HSE06 on r²SCAN geometries predicts that a Zn atom (bonded to 4 O; 2.23 Å from the defect) at interstitial H (charge +1; as a hydroxyl; nearest metals Zn at 2.2 Å, Zn at 2.3 Å, Zn at 2.4 Å, In at 2.8 Å and In at 2.9 Å) in amorphous In-Ga-Zn oxide (In:Ga:Zn = 5:1:6) (remark: such values missed their lab check; a learned potential made the glass) has a C_Q(⁶⁷Zn) of 17.0 MHz.
LAK on r²SCAN geometries gives a Zn atom (bonded to 4 O; 3.42 Å from the defect) at an O vacancy (charge 0; the missing O was bonded to 2 In and 1 Zn; nearest metals In at 1.6 Å, In at 1.9 Å, Zn at 3.4 Å, Zn at 3.4 Å and Zn at 3.5 Å) in low-density amorphous InGaZnO₄ (5.53 g/cm³) (remark: such values missed their lab check; a learned potential made the glass) a C_Q(⁶⁷Zn) of 30.0 MHz.
r2SCAN predicts that a Zn atom (bonded to 4 O; 3.81 Å from the defect) at an O vacancy holding one H (charge +1; as H on metal; the missing O was bonded to 1 In, 2 Ga and 1 Zn; nearest metals Ga at 1.8 Å, Zn at 2.0 Å, Ga at 2.3 Å, In at 2.6 Å and In at 3.3 Å) in amorphous In-Ga-Zn oxide (In:Ga:Zn = 2:1:3) (remark: such values missed their lab check; a learned potential made the glass) has a C_Q(⁶⁷Zn) of 17.2 MHz and an EFG asymmetry parameter η of 0.59.
LAK on r²SCAN geometries predicts that a Zn atom (bonded to 4 O; 3.63 Å from the defect) at an O vacancy (charge +2; the missing O was bonded to 2 In and 1 Zn; nearest metals In at 2.3 Å, Zn at 2.3 Å, In at 2.7 Å, Zn at 2.8 Å and Zn at 2.9 Å) in amorphous oxide of In and Zn in the atomic ratio 1:3 (remark: such values missed their lab check; a learned potential made the glass) has a C_Q(⁶⁷Zn) of -18.0 MHz.
LAK on r²SCAN geometries gives a Zn atom (bonded to 4 O; 2.52 Å from the defect) at interstitial H (charge -1; as a hydroxyl; nearest metals Zn at 2.5 Å, In at 2.6 Å, In at 2.6 Å, In at 3.0 Å and In at 3.3 Å) in non-crystalline In–Ga–Zn oxide with [In]:[Ga]:[Zn] = 10:1:1 (remark: such values missed their lab check; a learned potential made the glass; it may ionize in a larger cell; metals trap two of the electrons, and in HSE06 such forms are almost never as stable as charge +1) a C_Q(⁶⁷Zn) of 36.1 MHz.
LAK on r²SCAN geometries gives a Zn atom (bonded to 5 O; 2.95 Å from the defect) at interstitial H (charge -1; as a hydroxyl; nearest metals In at 2.6 Å, In at 2.8 Å, Zn at 2.8 Å, In at 2.9 Å and Zn at 3.0 Å) in non-crystalline In–Ga–Zn oxide with [In]:[Ga]:[Zn] = 4:2:3 (remark: such values missed their lab check; a learned potential made the glass; it may ionize in a larger cell; metals trap two of the electrons, and in HSE06 such forms are almost never as stable as charge +1; the sign means little, as η is near 1) a C_Q(⁶⁷Zn) of -11.8 MHz.
r2SCAN gives a Zn atom (bonded to 5 O at 2.00 to 2.18 Å) in amorphous oxide of In and Zn in the atomic ratio 1:5 (quenched, defect-free, sample ID 2) (remark: such values missed their lab check; a learned potential made the glass) a C_Q(⁶⁷Zn) of 17.2 MHz and an EFG asymmetry parameter η of 0.40.
HSE06 on r²SCAN geometries predicts that a Zn atom (bonded to 3 O; to 4 O without the defect; 1.82 Å from the defect) at an O vacancy (charge 0; the missing O was bonded to 4 Zn; nearest metals Zn at 1.7 Å, Zn at 1.8 Å, Zn at 2.0 Å, Zn at 2.1 Å and Zn at 2.8 Å) in non-crystalline In–Ga–Zn oxide with [In]:[Ga]:[Zn] = 1:1:4 (remark: such values missed their lab check; a learned potential made the glass) has a C_Q(⁶⁷Zn) of 17.9 MHz.
r2SCAN predicts that a Zn atom (bonded to 4 O; 2.91 Å from the defect) at interstitial H (charge -1; as H on metal; nearest metals In at 1.8 Å, Zn at 2.2 Å, Zn at 2.9 Å, Zn at 2.9 Å and Ga at 3.1 Å) in non-crystalline In–Ga–Zn oxide with [In]:[Ga]:[Zn] = 1:3:2 (remark: such values missed their lab check; a learned potential made the glass; usually not the lowest form at this charge; includes a lasting rearrangement of the glass) has a C_Q(⁶⁷Zn) of 22.1 MHz and an EFG asymmetry parameter η of 0.29.
HSE06 on r²SCAN geometries predicts that a Zn atom (bonded to 4 O; 3.35 Å from the defect) at an O vacancy holding one H (charge +1; as H on metal; the missing O was bonded to 1 In and 2 Zn; nearest metals Zn at 1.8 Å, Zn at 1.9 Å, In at 2.8 Å, Zn at 2.8 Å and Zn at 3.3 Å) in amorphous In-Ga-Zn oxide (In:Ga:Zn = 1:1:2) (remark: such values missed their lab check; a learned potential made the glass; the sign means little, as η is near 1) has a C_Q(⁶⁷Zn) of 13.9 MHz.
HSE06 on r²SCAN geometries predicts that a Zn atom (bonded to 4 O; 3.10 Å from the defect) at interstitial H (charge -1; as H on metal; nearest metals In at 1.8 Å, In at 2.3 Å, Zn at 2.4 Å, Zn at 3.0 Å and Zn at 3.1 Å) in amorphous In-Ga-Zn oxide (In:Ga:Zn = 2:1:1) (remark: such values missed their lab check; a learned potential made the glass; usually not the lowest form at this charge) has a C_Q(⁶⁷Zn) of 21.0 MHz.
HSE06 on r²SCAN geometries predicts that a Zn atom (bonded to 4 O at 1.98 to 2.03 Å) in non-crystalline In–Ga–Zn oxide with [In]:[Ga]:[Zn] = 1:2:1 (quenched, defect-free, sample ID 3) (remark: such values missed their lab check; a learned potential made the glass) has a C_Q(⁶⁷Zn) of 26.3 MHz.
HSE06 on r²SCAN geometries predicts that a Zn atom (bonded to 4 O; 3.50 Å from the defect) at interstitial H (charge -1; as H on metal; nearest metals Zn at 1.6 Å, Zn at 1.7 Å, Zn at 2.7 Å, Zn at 3.0 Å and Zn at 3.0 Å) in non-crystalline In–Ga–Zn oxide with [In]:[Ga]:[Zn] = 1:3:6 (remark: such values missed their lab check; a learned potential made the glass; usually not the lowest form at this charge) has a C_Q(⁶⁷Zn) of 37.8 MHz.
r2SCAN predicts that a Zn atom (bonded to 3 O; to 4 O without the defect; 2.39 Å from the defect) at an O vacancy holding one H (charge -1; as H on metal; the missing O was bonded to 3 In; nearest metals In at 1.5 Å, In at 2.1 Å, In at 2.4 Å, Zn at 2.4 Å and In at 3.6 Å) in amorphous oxide of In and Zn in the atomic ratio 2:1 (remark: such values missed their lab check; a learned potential made the glass; it may ionize in a larger cell; metals trap two of the electrons, and in HSE06 such forms are almost never as stable as charge +1; includes a lasting rearrangement of the glass) has a C_Q(⁶⁷Zn) of 46.1 MHz and an EFG asymmetry parameter η of 0.45.
LAK on r²SCAN geometries predicts that a Zn atom (bonded to 4 O; 2.52 Å from the defect) at interstitial H (charge -1; as a hydroxyl; nearest metals Ga at 2.4 Å, Zn at 2.5 Å, Zn at 2.5 Å, Zn at 2.6 Å and Zn at 3.0 Å) in amorphous oxide of Ga and Zn in the atomic ratio 1:2 (remark: such values missed their lab check; a learned potential made the glass; it may ionize in a larger cell; metals trap two of the electrons, and in HSE06 such forms are almost never as stable as charge +1) has a C_Q(⁶⁷Zn) of -15.6 MHz.
r2SCAN predicts that a Zn atom (bonded to 4 O at 1.91 to 2.03 Å) in non-crystalline In–Ga–Zn oxide with [In]:[Ga]:[Zn] = 2:2:1 (quenched, defect-free, sample ID 4) (remark: such values missed their lab check; a learned potential made the glass) has a C_Q(⁶⁷Zn) of -20.5 MHz and an EFG asymmetry parameter η of 0.44.